Simulation summary

Calculations on a niobium–nitrogen defect pair (Nb_Hf–Nᵢ) in monoclinic hafnium(IV) oxide in P2₁/c, monoclinic (charge +1, spin 1/2, about C1 symmetry, nucleus: O with 2 Hf at 2.06 Å and 1 Nb at 2.10 Å, 2.6 Å from the atom with the most spin) with HSE06 (remark: this charge is never the stable one) yield a principal ¹⁷O hyperfine value (smallest in size) of -2.91 MHz, a principal ¹⁷O hyperfine value (middle in size) of -3.10 MHz, a principal ¹⁷O hyperfine value (largest in size) of -17.0 MHz and a core-polarization part of the isotropic ¹⁷O hyperfine coupling of 3.59 MHz. With HSE06, we obtain for Mg on Al's site next to Mg on Al's site in θ-Al2O3 in C2/m (charge +1, spin 3/2, on the Al site with 4 O at a mean 1.77 Å and the Al site with 6 O at a mean 1.93 Å, about C1 symmetry, nucleus: O with 2 Al at 1.82 to 1.92 Å and 1 Mg at 1.93 Å, 3.1 Å from the atom with the most spin) a principal ¹⁷O hyperfine value (smallest in size) of 16.5 MHz, a principal ¹⁷O hyperfine value (middle in size) of 16.8 MHz, a principal ¹⁷O hyperfine value (largest in size) of -88.5 MHz and a core-polarization part of the isotropic ¹⁷O hyperfine coupling of 29.5 MHz.